{"compound": "Mo4SeTe7", "space_group": "Pm", "method": "r²SCAN+rVV10", "remark": "doubtful: it includes the strain energy of another functional's geometry", "formation energy [eV per atom]": -0.30}
{"compound": "tetragonal spinel LiZnNbO4", "space_group": "P4_322", "method": "revPBE", "calculated smallest direct gap [eV]": 4.177}
{"compound": "NaMg14Nb", "space_group": "P-6m2", "method": "WC", "remark": "doubtful: it includes the strain energy of another functional's geometry", "formation energy [eV per atom]": 0.11}
{"compound": "BaGa2ZrO6", "space_group": "P4/mmm", "method": "DFT (PBE)", "calculated smallest direct gap [eV]": 2.252}